Computed values

* [Ti(NO3)(H2O)5]²⁺(aq), pentagonal bipyramidal, doublet, ligand bound by 2 O; ligand, in any protonation state: nitrate: B3LYP-D4/C-PCM with 12 explicit outer waters mean length of the bonds between Ti and ligand O 2.228 angstrom, mean titanium–oxygen distance for inner-sphere water ligands 2.085 angstrom, number of hydrogen bonds donated to outer-sphere water molecules 9, no. of H-bonds accepted from outer H₂O 2